Task: estimate the PBEsol result for ScTiP2 [R-3m, no. 166] (at 20 GPa).
Answer: lowest optical phonon at the zone centre (negative if imaginary) 265.4 cm⁻¹

Task: estimate the Stillinger-Weber (force field) result for CdS (cadmium sulfide) [R3m, no. 160] (ε_biax = +2.25% in the (0001) plane).
Answer: lowest optical phonon at the zone centre (negative if imaginary) 53.51 cm⁻¹